Computed values

Ge(100)-(2×1), with one Cl on each dimer atom / PBEsol ΔSCF on r2SCAN+rVV10 geometries (remark: a 3p hole stands in for the 3d one) / core-level Ge 3d5/2 binding energy (interior line, about 6 Å deep, from the vacuum level, calibrated to one measured line) 35.20 eV